First-principles data

compound & symmetry & system & method & remark & density of states within about 0.4 eV of the Fermi energy [states/eV per atom] \\
\hline
indium bismuthide (InBi) & P4/nmm & - & HSE06 & - & 0.271 \\
CuAu-type IrNb & - & - & GGA-PBEsol & - & 0.819 \\
YbRu2Ge2 & I4/mmm & Ag substituting for Ru, 1 in 10 & GGA-PBEsol & doubtful & 3.022 \\
ordered Hf0.5Ti0.5Se1.5Te0.5 & P21/m & neutral Te antisite on the Hf site (Te_Hf), 24-atom supercell & r²SCAN & - & 0.313 \\